Relaxed structures from a DFT study of interstitial H near the interface of Al2O3 on As-terminated GaAs(001)

They can include metastable forms and reference structures, such as a clean host or a free molecule. Learned potentials proposed many of the starting structures, and made any amorphous part.

A periodic cell (Al56As56Ga48H4O78), relaxed in r2SCAN:
242
Lattice="11.3358 0 0 0 11.3358 0 -0.0883 -0.3394 31.3893" pbc="T T T"
As 9.608 3.447 0.099
As 3.643 3.535 0.255
As 1.167 6.548 0.295
As 7.542 7.304 0.303
As 0.884 0.407 0.391
H 0.099 5.488 0.516
As 10.34 10.022 0.573
As 4.859 10.151 0.752
As 6.572 0.588 0.932
Ga 8.587 5.292 1.41
Ga 11.183 2.514 1.638
Ga 5.394 2.695 1.742
Ga 2.736 5.271 1.704
Ga 0.059 8.084 1.824
Ga 5.918 8.181 1.88
Ga 2.77 11.032 1.894
Ga 8.597 10.946 2.091
As 7.089 3.981 3.011
As 4.263 6.746 3.059
As 9.863 6.69 3.127
As 1.341 3.856 3.162
As 4.147 1.182 3.284
As 9.958 1.166 3.311
As 1.465 9.496 3.264
As 7.163 9.544 3.457
Ga 5.678 5.34 4.504
Ga 8.437 2.587 4.58
Ga 11.299 5.308 4.559
Ga 2.898 8.085 4.621
Ga 0.03 10.982 4.643
Ga 2.742 2.558 4.688
Ga 8.577 8.058 4.72
Ga 5.631 11.055 4.661
As 7.08 1.134 6.028
As 9.884 3.941 6.032
As 4.257 3.965 6.003
As 1.425 6.697 6.002
As 7.06 6.697 6.049
As 4.246 9.577 6.039
As 1.405 1.069 6.084
As 9.966 9.56 6.062
Ga 5.659 2.544 7.431
Ga 11.301 2.499 7.445
Ga 0.054 8.142 7.439
Ga 5.682 8.176 7.442
Ga 8.512 11.012 7.424
Ga 2.845 5.337 7.454
Ga 8.491 5.325 7.476
Ga 2.841 10.993 7.476
As 9.938 6.758 8.849
As 4.272 1.106 8.853
As 9.91 1.083 8.874
As 1.415 3.907 8.852
As 7.079 3.916 8.885
As 4.258 6.773 8.865
As 1.431 9.559 8.876
As 7.102 9.596 8.852
Ga 2.843 2.504 10.273
Ga 8.501 2.505 10.293
Ga 0.002 5.33 10.262
Ga 5.688 5.372 10.274
Ga 2.852 8.171 10.301
Ga 8.53 8.177 10.264
Ga -0.004 10.971 10.267
Ga 5.706 11.044 10.267
As 1.428 1.051 11.653
As 7.125 1.089 11.73
As 4.27 3.96 11.671
As 9.894 3.962 11.695
As 1.427 6.723 11.693
As 7.13 6.763 11.701
As 4.278 9.63 11.664
As 9.909 9.579 11.714
Ga -0.036 2.461 12.996
Ga 5.737 8.252 13.041
Ga 5.728 2.594 13.072
Ga 2.859 5.337 13.128
Ga -0.022 8.109 13.085
Ga 2.865 11.018 13.11
Ga 8.506 5.363 13.204
Ga 8.534 11.004 13.186
As 4.314 1.19 14.443
As 1.417 3.8 14.415
As 1.417 9.518 14.447
As 9.994 1.109 14.522
As 4.334 6.857 14.463
As 7.098 3.916 14.635
As 9.96 6.763 14.64
As 7.075 9.575 14.585
Ga 2.769 2.392 15.919
Ga 11.264 5.054 15.874
Ga 5.653 5.436 15.946
Ga 2.908 8.247 15.902
Ga 0.141 10.992 15.9
Ga 5.707 11.158 15.896
Ga 8.573 2.45 16.055
Ga 8.607 8.295 16.077
As 1.962 6.134 16.968
As 9.587 10.21 17.148
As 3.763 10.227 17.184
As 3.782 4.402 17.255
As 1.893 0.618 17.393
As 7.039 1.097 17.511
As 10.179 3.612 17.463
As 7.134 6.761 17.453
H 5.937 2.191 17.586
H 1.543 6.325 18.401
Al 8.738 5.225 18.539
Al 9.954 9.832 19.441
Al 6.341 7.42 19.646
Al 4.157 10.22 19.591
Al 4.291 4.59 19.691
O 9.725 6.093 19.697
O 10.84 8.297 19.869
O 8.134 4.328 20.027
O 5.238 0.256 20.15
O 4.996 6.19 20.084
O 5.006 8.69 20.06
O 8.293 10.149 20.078
O 5.334 3.18 20.217
O 2.177 7.405 20.228
O 2.46 10.245 20.161
Al 7.169 0.131 20.354
Al 1.11 8.989 20.39
O -0.039 10.608 20.414
O 2.633 1.838 20.478
O 2.713 4.561 20.506
Al 1.362 0.473 20.595
O 8.111 1.628 20.596
O 0.138 1.922 20.592
Al 4.361 1.717 20.708
Al 7.122 3.125 20.696
O 0.258 4.584 20.72
Al 3.895 7.444 20.711
O 7.687 7.733 20.739
Al 1.486 5.835 20.795
Al 9.8 4.749 20.939
Al 9.559 7.43 20.907
Al 1.417 3.189 20.973
Al 9.87 1.665 21.328
Al 7.849 9.234 21.828
O 9.576 3.281 22.076
O 9.587 8.943 22.061
O 7.121 10.905 22.129
O 9.663 6.065 22.162
O 0.972 8.933 22.158
O 1.267 0.336 22.381
O 3.728 7.771 22.414
Al 11.022 10.254 22.384
O 9.933 0.389 22.521
O 4.535 1.874 22.453
O 6.878 3.223 22.463
O 1.401 6.268 22.522
O 4.198 10.329 22.838
O 1.523 3.325 22.896
O 4.653 5.003 22.956
Al 2.043 7.879 23.03
Al 5.223 3.392 23.104
O 6.682 8.514 23.139
Al 4.935 8.845 23.192
Al 8.387 3.115 23.384
Al 4.277 0.513 23.568
Al 1.404 1.603 23.564
Al 1.34 4.967 23.723
Al 7.416 0.153 23.781
Al 9.511 5.932 23.884
O 8.424 1.583 24.193
O 11.027 10.241 24.215
O 8.447 4.532 24.394
Al 9.938 0.423 24.494
O 5.825 0.46 24.492
O 2.857 1.066 24.499
O 8.768 7.408 24.451
O -0.031 1.706 24.59
O 11.074 5.31 24.597
O 8.57 10.433 24.605
Al 4.552 5.23 24.708
O 2.639 5.618 24.746
O 2.059 8.556 24.67
Al 6.779 7.685 24.801
O 5.017 3.385 24.851
O 4.929 8.242 24.875
O 6.293 6.001 25.16
Al 9.155 8.918 25.319
Al 0.732 9.555 25.399
Al 3.512 8.855 25.773
Al 7.495 4.907 25.887
O 4.106 10.472 26.14
Al 5.553 0.141 26.209
Al 2.768 0.542 26.235
O 7.587 8.531 26.258
O 10.722 8.727 26.318
Al -0.061 1.966 26.357
Al 10.78 5.062 26.393
O 1.658 10.527 26.435
O 10.195 0.553 26.524
O 4.128 4.995 26.536
Al 2.652 5.937 26.537
Al 4.764 3.331 26.634
O 9.016 5.617 26.658
O 4.459 1.467 26.828
O 1.676 1.942 26.793
O 10.583 3.446 26.947
O 6.994 -0.036 27.047
O 6.55 3.796 26.961
O 1.004 5.608 27.03
O 3.123 7.633 26.978
Al 7.703 8.409 27.987
Al 11.091 8.689 28.117
Al 10.279 0.33 28.29
O 3.751 3.126 28.402
Al 8.827 5.648 28.444
O 7.402 6.736 28.489
Al 1.673 2.364 28.552
O 9.387 8.589 28.642
Al 6.779 3.56 28.739
O 1.006 7.622 28.72
O 0.132 10.343 28.707
Al 6.933 0.124 28.757
Al 4.414 1.403 28.757
O 11.174 1.774 28.761
Al 2.912 7.706 28.775
O 8.442 4.006 28.906
O 10.491 5.48 28.9
O 5.107 -0.242 29.026
O 2.62 0.883 29.025
O 6.211 1.919 29.022
Al 0.968 5.734 28.95
O 2.864 5.868 28.981
O 8.786 0.002 29.19
Al 10.517 3.539 29.158
O 1.048 3.887 29.188
O 4.791 7.773 29.316
O 7.088 9.505 29.27
O 5.635 4.864 29.386
O 2.907 9.43 29.38
Al 1.709 10.749 29.536
Al 3.879 4.477 29.579
Al 6.087 6.567 29.735
Al 4.719 9.536 29.752
Al 8.791 9.693 29.989
H 6.871 0.408 30.865

A periodic cell (Al112As112Ga96H9O156, charge +1), relaxed in HSE06:
485
Lattice="11.3358 11.3358 0 -11.3358 11.3358 0 -0.0883 -0.3394 31.3893" pbc="T T T"
As -1.708 3.461 0.041
As -1.709 14.801 0.03
As -7.704 14.863 0.242
As 1.127 6.512 0.258
As -3.792 7.328 0.303
As 3.625 14.859 0.268
As 1.123 17.848 0.265
As -3.798 18.658 0.298
As -10.461 11.75 0.378
As 0.87 11.746 0.384
H 0.058 5.457 0.505
H 0.052 16.796 0.513
As -1.001 10.025 0.554
As -1.001 21.368 0.551
As -6.469 10.158 0.734
As 4.867 10.157 0.739
As -4.763 11.927 0.909
As 6.572 11.928 0.911
Ga -2.75 5.291 1.388
Ga -2.752 16.627 1.383
Ga -0.162 2.536 1.628
Ga -0.165 13.874 1.622
Ga 2.723 5.276 1.684
Ga -5.949 14.025 1.732
Ga 5.387 14.02 1.744
Ga 2.718 16.616 1.696
Ga 0.052 8.069 1.797
Ga 0.049 19.409 1.798
Ga -5.432 8.182 1.875
Ga 5.904 8.18 1.874
Ga -8.571 11.027 1.875
Ga 2.765 11.027 1.878
Ga -2.75 10.945 2.073
Ga 8.585 10.948 2.072
As 4.246 6.743 3.044
As -4.256 15.315 2.99
As 7.081 15.317 2.993
As 4.246 18.082 3.049
As 1.338 3.861 3.149
As -1.482 6.684 3.11
As -1.486 18.021 3.11
As 1.453 9.487 3.241
As 1.331 15.196 3.155
As 1.452 20.826 3.24
As -7.2 12.513 3.269
As -1.391 12.506 3.29
As 4.134 12.51 3.277
As 9.946 12.505 3.292
As -4.182 9.543 3.446
As 7.155 9.542 3.445
Ga -5.674 16.668 4.497
Ga 5.662 16.669 4.5
Ga -0.051 5.302 4.559
Ga 2.881 8.078 4.618
Ga 0.013 10.976 4.626
Ga -2.921 13.916 4.573
Ga 8.416 13.917 4.574
Ga -0.056 16.639 4.562
Ga 2.88 19.417 4.619
Ga 0.014 22.312 4.627
Ga -2.77 8.049 4.712
Ga -5.721 11.048 4.653
Ga 5.615 11.045 4.655
Ga -8.611 13.883 4.683
Ga 2.722 13.883 4.687
Ga -2.771 19.386 4.714
As -1.471 3.932 6.029
As -4.29 6.689 6.045
As 1.407 6.69 6.002
As -7.107 9.57 6.037
As 4.227 9.568 6.037
As -4.276 12.46 6.028
As 7.061 12.461 6.028
As -7.098 15.292 5.998
As -1.474 15.267 6.03
As 4.24 15.292 5.999
As -4.293 18.024 6.044
As 1.407 18.027 6.003
As -1.386 9.553 6.056
As -9.951 12.396 6.08
As 1.382 12.393 6.081
As -1.386 20.89 6.057
Ga -0.058 2.488 7.45
Ga 0.03 8.131 7.447
Ga -5.676 8.162 7.448
Ga 5.658 8.162 7.448
Ga -2.846 10.997 7.429
Ga 8.492 11.001 7.429
Ga -5.702 13.867 7.437
Ga 5.637 13.868 7.44
Ga 0.032 19.47 7.446
Ga -2.867 5.312 7.484
Ga 2.823 5.325 7.461
Ga -8.516 10.982 7.48
Ga 2.819 10.98 7.481
Ga -0.061 13.821 7.451
Ga -2.87 16.647 7.482
Ga 2.824 16.661 7.461
As 1.39 3.894 8.864
As -1.423 6.745 8.861
As 4.232 6.761 8.879
As 1.408 9.545 8.888
As -4.256 9.58 8.864
As 7.078 9.583 8.86
As -7.087 12.427 8.864
As -1.451 12.402 8.887
As 4.246 12.429 8.862
As 9.888 12.408 8.886
As -4.285 15.237 8.895
As 1.391 15.227 8.86
As 7.056 15.239 8.898
As -1.424 18.082 8.856
As 4.238 18.094 8.877
As 1.41 20.886 8.886
Ga -0.028 5.313 10.283
Ga -2.838 8.153 10.287
Ga 2.822 8.156 10.323
Ga -5.657 11.023 10.284
Ga -0.03 10.953 10.287
Ga 5.679 11.028 10.28
Ga -8.519 13.824 10.289
Ga -2.87 13.819 10.309
Ga 2.816 13.824 10.292
Ga 8.477 13.826 10.315
Ga -0.028 16.649 10.274
Ga -5.677 16.691 10.291
Ga 5.658 16.686 10.298
Ga -2.835 19.496 10.278
Ga 2.824 19.49 10.316
Ga -0.028 22.295 10.284
As -1.473 3.949 11.728
As -4.232 6.733 11.732
As 1.396 6.705 11.722
As -7.082 9.607 11.689
As -1.459 9.559 11.738
As 4.246 9.62 11.687
As -9.93 12.373 11.681
As 1.398 12.371 11.676
As -7.094 15.276 11.697
As -1.48 15.279 11.705
As 4.237 15.275 11.7
As 1.4 18.04 11.705
As -4.233 18.077 11.722
As -1.458 20.903 11.73
As -4.242 12.399 11.759
As 7.093 12.409 11.751
Ga -0.059 2.45 13.027
Ga -0.078 13.783 13.016
Ga -0.067 8.083 13.118
Ga -5.638 8.212 13.075
Ga 5.71 8.239 13.058
Ga -8.491 10.999 13.134
Ga 2.842 11.016 13.141
Ga -5.637 13.909 13.102
Ga 5.695 13.904 13.108
Ga -0.058 19.422 13.093
Ga 2.827 5.314 13.155
Ga -2.837 10.973 13.223
Ga 8.504 10.993 13.206
Ga 2.808 16.643 13.158
Ga -2.862 16.669 13.226
Ga -2.875 5.326 13.256
As 1.364 15.106 14.439
As 1.394 3.782 14.471
As 4.308 6.834 14.484
As 1.384 9.503 14.463
As -7.05 12.507 14.49
As 4.259 12.531 14.493
As 4.3 18.141 14.489
As 1.387 20.833 14.457
As -4.29 9.53 14.625
As 7.044 9.564 14.613
As -1.376 12.421 14.553
As 9.96 12.437 14.554
As -1.417 6.731 14.689
As -4.258 15.214 14.676
As 7.045 15.223 14.695
As -1.405 18.065 14.654
Ga -0.116 5.022 15.929
Ga 2.87 8.22 15.905
Ga 0.113 10.969 15.925
Ga -5.66 11.112 15.924
Ga 5.667 11.15 15.918
Ga -0.105 16.369 15.914
Ga 2.832 19.498 15.897
Ga 0.103 22.297 15.902
Ga -8.585 13.712 15.979
Ga 2.796 13.835 15.998
Ga 5.49 16.647 16.024
Ga -5.706 16.749 15.961
Ga -2.795 8.225 16.149
Ga -2.782 13.748 16.111
Ga 8.538 13.768 16.106
Ga -2.746 19.6 16.074
As 1.955 6.101 17.006
As 1.936 17.396 16.997
As 9.543 10.202 17.15
As -7.645 10.188 17.157
As -1.793 10.185 17.157
As 3.694 10.227 17.169
As 3.761 4.405 17.303
As -9.475 11.894 17.423
As 1.865 11.941 17.408
As 3.69 15.696 17.438
As -1.204 3.588 17.538
As -4.291 6.679 17.515
As -1.203 14.925 17.528
As -4.207 18.068 17.467
As -4.298 12.348 17.567
As 7.033 12.369 17.571
H -5.401 13.427 17.723
H 5.939 13.452 17.75
H 1.558 6.319 18.443
H 1.481 17.674 18.41
Al -2.65 5.206 18.6
Al -2.64 16.538 18.589
Al -1.329 9.851 19.427
Al -1.335 21.175 19.417
Al -7.128 10.248 19.509
Al 4.203 10.261 19.528
Al 6.358 7.447 19.631
Al 4.332 4.624 19.728
O -1.626 6.114 19.708
Al -4.974 7.38 19.728
O -1.624 17.441 19.705
O -0.471 8.336 19.955
O -6.309 8.714 20.011
O 5.035 8.728 20.02
O -0.479 19.663 19.951
O 5.022 6.232 20.113
O -2.957 10.149 20.134
O 8.363 10.122 20.109
O -6.063 11.606 20.12
O 5.273 11.627 20.103
O -3.212 15.69 20.148
O -3.177 4.335 20.16
O 2.192 7.482 20.23
O -8.796 10.294 20.186
O 2.535 10.307 20.193
O -5.933 14.555 20.246
Al -4.102 11.472 20.287
Al 7.241 11.466 20.284
O -8.629 13.306 20.281
O 2.686 13.32 20.288
O 2.194 18.812 20.251
Al 1.156 9.069 20.408
O 0.032 10.651 20.438
Al -9.888 11.889 20.425
Al 1.445 11.902 20.444
O 5.447 14.579 20.435
Al 1.147 20.396 20.402
O 0.033 21.978 20.415
O -6.243 6.248 20.461
O 0.232 1.949 20.603
O 2.758 4.653 20.552
O 8.23 12.937 20.572
O -3.162 12.966 20.608
Al -6.924 13.106 20.619
Al 4.406 13.13 20.59
O 0.215 13.292 20.64
O 0.297 4.628 20.665
Al -7.43 7.54 20.709
Al 3.915 7.505 20.682
O 0.32 15.962 20.65
Al 1.499 5.902 20.774
O 7.678 7.736 20.77
O -3.623 7.752 20.789
Al -4.187 14.442 20.802
Al 7.217 14.402 20.822
O 2.81 16.008 20.827
Al 1.518 17.232 20.815
Al 1.487 3.261 20.918
Al -1.495 4.764 20.945
Al -1.773 7.427 20.923
Al -1.489 16.097 20.936
Al -1.791 18.755 20.915
Al 1.495 14.594 20.968
Al 4.562 16.026 21.151
Al -1.38 1.662 21.295
Al -1.405 13.004 21.308
Al 7.827 9.231 21.849
Al -3.491 9.236 21.852
O -1.672 3.267 22.075
O -1.762 8.906 22.149
O -4.16 10.913 22.13
O 7.184 10.917 22.114
O -1.71 14.617 22.069
O -1.777 20.232 22.129
O -1.633 6.067 22.184
O 1.019 9.03 22.178
O -1.646 17.396 22.18
O 1.023 20.377 22.175
O 1.75 11.949 22.306
O -9.586 11.953 22.288
O -7.597 7.725 22.441
O 3.746 7.785 22.389
Al -0.431 10.125 22.392
O -6.936 13.022 22.381
O 4.37 13.042 22.359
Al -0.446 21.444 22.386
O 1.365 6.341 22.499
O -1.238 11.738 22.509
O 10.125 11.734 22.496
O 1.304 17.697 22.529
H 5.692 5.523 22.622
O 6.986 14.248 22.598
O -4.449 14.314 22.6
O 1.499 3.45 22.865
O 4.84 5.214 22.922
O 1.452 14.772 22.906
O 4.826 15.869 22.865
Al 2.071 7.91 23.003
O -7.196 10.242 22.969
O 4.161 10.268 22.987
Al -7.973 11.7 23.016
Al 3.387 11.728 23.038
Al 2.046 19.244 23.021
O -4.67 8.524 23.175
O 6.669 8.516 23.174
Al -6.413 8.798 23.274
Al 4.925 8.81 23.265
Al -2.794 3.066 23.425
Al -2.843 14.42 23.406
Al 5.431 13.937 23.454
Al 1.344 1.814 23.568
Al 1.326 13.129 23.592
Al -5.842 13.711 23.565
Al 1.313 5.057 23.712
Al 7.502 11.563 23.743
Al 1.295 16.387 23.719
Al -3.794 11.51 23.752
Al -1.818 5.933 23.907
Al -1.812 17.279 23.911
O -0.137 10.349 24.189
O -2.741 12.893 24.201
O 8.628 12.886 24.225
O -0.163 21.65 24.187
O -2.862 4.511 24.378
O -5.3 12.201 24.416
O 6.008 12.278 24.366
O -2.875 15.858 24.372
O -2.596 7.389 24.472
Al 10.036 11.748 24.529
Al -1.296 11.759 24.549
O -8.595 12.464 24.49
O 2.726 12.47 24.509
O -2.571 18.745 24.472
O -0.034 1.798 24.604
O -0.251 5.359 24.637
O -2.669 10.412 24.588
O 8.644 10.423 24.557
O -0.054 13.141 24.631
Al 4.589 16.388 24.599
O 2.744 16.932 24.601
Al 4.612 5.189 24.666
O 2.708 5.598 24.654
O 2.055 8.493 24.654
O -0.253 16.696 24.654
O 2.044 19.821 24.671
Al -4.605 7.664 24.827
O -6.417 14.726 24.84
Al 6.74 7.7 24.85
O -6.422 8.239 24.943
O 4.91 8.233 24.935
O -5.061 5.936 25.031
O 4.948 14.656 24.955
O -5.012 17.326 25.142
Al -2.213 20.244 25.344
Al -2.223 8.877 25.359
Al 0.774 9.521 25.386
Al 0.763 20.857 25.397
Al -3.849 4.896 25.849
Al -7.87 8.992 25.808
Al 3.469 9.004 25.8
Al -3.817 16.245 25.872
O -7.1 10.579 25.982
O 4.242 10.593 25.958
Al 5.602 11.701 25.998
Al -5.723 11.643 26.06
Al -8.49 11.877 26.18
Al 2.851 11.875 26.191
O -3.774 8.518 26.272
O 7.583 8.551 26.274
O -0.609 8.752 26.287
O -0.609 20.094 26.301
Al -0.022 1.981 26.389
Al 2.701 6.019 26.426
O 1.907 10.34 26.387
O -9.436 10.351 26.378
Al -0.024 13.316 26.419
Al 2.723 17.359 26.391
O 4.154 5.05 26.497
Al -0.529 5.105 26.466
O 10.303 11.849 26.496
O -1.052 11.857 26.514
Al -0.515 16.449 26.488
O 4.14 16.369 26.486
O -2.345 5.612 26.618
O -2.324 16.956 26.626
Al -6.605 14.72 26.67
Al 4.727 14.718 26.729
O 1.708 1.871 26.804
O 4.452 12.85 26.836
O -6.862 12.859 26.795
O 1.706 13.2 26.822
O 6.978 11.402 26.928
O -4.79 15.136 26.923
O -0.723 3.46 26.96
O 1.094 5.617 26.98
O 3.145 7.684 26.962
O -4.331 11.366 26.958
O -0.719 14.802 26.982
O 6.546 15.171 26.965
O 1.125 16.95 26.969
O 3.153 19.013 26.965
Al -3.629 8.4 27.999
Al 7.723 8.403 27.996
Al -0.224 8.689 28.107
Al -0.218 20.022 28.116
Al -1.013 11.648 28.285
Al 10.329 11.649 28.268
Al -2.509 5.64 28.399
O -7.567 14.485 28.383
O 3.759 14.484 28.42
Al -2.497 16.99 28.409
O -3.915 6.733 28.492
O -3.91 18.075 28.485
Al 1.718 2.355 28.551
O -1.934 8.607 28.615
Al 6.938 11.462 28.641
Al 1.739 13.694 28.563
O -1.923 19.934 28.629
O -0.127 1.769 28.711
O -0.802 5.493 28.71
O 1.027 7.622 28.689
O 0.191 10.342 28.664
Al -4.391 11.466 28.672
Al -6.888 12.743 28.729
Al 4.447 12.725 28.741
O -0.124 13.103 28.715
Al -4.544 14.908 28.711
Al 6.799 14.903 28.737
O -0.785 16.835 28.697
O 1.039 18.955 28.688
O 0.198 21.679 28.662
Al 2.946 7.714 28.755
Al 2.956 19.045 28.76
O -2.872 4.013 28.886
Al 1.026 5.739 28.907
O -2.885 15.365 28.872
Al 1.046 17.074 28.909
O 2.899 5.895 29.026
O -6.2 11.099 28.981
O 5.139 11.089 28.995
O -8.669 12.227 29.041
O -5.105 13.263 28.979
O 6.228 13.261 28.989
Al -0.784 3.538 29.08
O 1.073 3.889 29.139
O -2.533 11.344 29.132
O 8.805 11.347 29.104
O 2.666 12.223 29.065
Al -0.77 14.873 29.069
O 1.08 15.226 29.142
O 2.91 17.234 29.064
O -4.231 9.532 29.233
O 7.115 9.537 29.22
O -6.499 7.793 29.287
O 4.827 7.791 29.289
O -8.395 9.431 29.371
O 2.932 9.429 29.379
O -5.684 16.203 29.367
O 5.655 16.196 29.4
Al 3.896 4.49 29.591
Al -9.582 10.752 29.551
Al 1.746 10.751 29.558
Al 3.898 15.824 29.628
Al -5.236 6.571 29.739
Al 6.099 6.573 29.727
Al -6.581 9.549 29.732
Al 4.744 9.545 29.739
Al -2.54 9.718 29.968
Al 8.8 9.731 29.959
H -4.473 11.76 30.841
H 6.859 11.762 30.845
